Simulation summary

r²SCAN + spin-orbit coupling gives Sn3Te2Cl2 [C2/m] a valence spin splitting of 0.00 meV, a valence spin splitting coefficient α of 0.00 eV Å, a conduction spin splitting of 0.00 meV and a conduction spin splitting coefficient α of 0.00 eV Å.

DFT-r2SCAN gives hexagonal Sc2Re3Al [P63/mmc, no. 194] a colour CIELAB (L*) of 81, a colour CIELAB (a*) of -2, a colour CIELAB (b*) of 2 and a colour CIELAB (C*) of 3.

r²SCAN+U+rVV10 gives trigonal CsCu2NiCl8 [P-3, no. 147] a nearest neighbours (Cu–Cl) of 2.18 Å, a nearest neighbours (Ni–Cl) of 2.38 Å and a nearest neighbours (Cs–Cl) of 3.57 Å.

DFT-r2SCAN predicts that monoclinic La8NiAg2 [C2/m, no. 12] has an electrons per atom (filled shells, La 5d) of 2.3, a band centre from the Fermi level (filled shells, La 5d) of -1.21 eV, an electrons per atom (filled shells, La 4f) of 0.1, a band centre from the Fermi level (filled shells, La 4f) of -0.93 eV, an electrons per atom (filled shells, Ni 3d) of 8.8 and a band centre from the Fermi level (filled shells, Ni 3d) of -1.82 eV.

r²SCAN+rVV10 gives triclinic C5H10Cl2CuN4 [P-1, no. 2] an energy above hull of 276 meV/atom, a cohesive energy of 4.15 eV/atom and a density of 1.84 g/cm³.

DFT-r2SCAN gives cubic TiPdPtZn [F-43m, no. 216] a colour CIELAB (L*) of 71, a colour CIELAB (a*) of 5, a colour CIELAB (b*) of 0.00 and a colour CIELAB (C*) of 5.

DFT-r2SCAN gives Hf2ZrNi4Sb4 [I-42m] a bulk modulus of 120 GPa.

DFT-r2SCAN gives orthorhombic CaZn2Al5 [Immm, no. 71] a plasma frequency of 4.05 eV, a rms Fermi velocity of 6.96 ×10⁵ m/s, a resistivity times mean free path of 23.2 ×10⁻¹⁶ Ω m², a lowest plasma frequency of 3.19 eV, a highest plasma frequency of 5.01 eV and a resistivity times mean free path along best axis of 16.3 ×10⁻¹⁶ Ω m².

DFT-HSE06 predicts that triclinic WTeCl9 [P-1, no. 2] has a sizes of the largest moments within atomic spheres (W) of 0.57 μB.

r²SCAN+U+rVV10 gives orthorhombic CoMnO4 [Pmc21, no. 26] an electron mass (along a) of 1.1 m_e, an electron mass (along b) of 1.4 m_e and an electron mass (along c) of 1.9 m_e.

DFT-r2SCAN gives monoclinic Ba3In2Ge4 [C2/m, no. 12] a mean Bader basin volume (Ba) of 29.6 Å³, a mean Bader basin volume (In) of 31.3 Å³ and a mean Bader basin volume (Ge) of 30.7 Å³.

DFT-r2SCAN gives tetragonal HfTaAl6 [P4/mmm, no. 123] an electrons per atom (filled shells, Hf 5d) of 3.6, a band centre from the Fermi level (filled shells, Hf 5d) of -2.18 eV, an electrons per atom (filled shells, Ta 5d) of 4.5, a band centre from the Fermi level (filled shells, Ta 5d) of -2.32 eV, an electrons per atom (filled shells, Al 3p) of 2.1 and a band centre from the Fermi level (filled shells, Al 3p) of -3.80 eV.

DFT-r2SCAN predicts that the 193Ir Mössbauer spectrum of La2IrSn [Cmcm] has an isomer shift against Ir metal (Ir) of 2.87 mm/s.

DFT-r2SCAN gives monoclinic C14H11O4Rb [C2/c, no. 15] a r2SCAN gap without the coupling of 3.87 eV.

r²SCAN+rVV10 gives rhombohedral Ba8CuAu3 [R-3m, no. 166] an energy of formation of -0.36 eV/atom.

r²SCAN shifted to the HSE06 gap predicts that Li3Ru2O6 [C2/m] has an onset of direct absorption at 10 per μm of 1.53 eV and an efficiency of an ideal solar cell 0.5 μm thick by direct absorption of 30.2 %.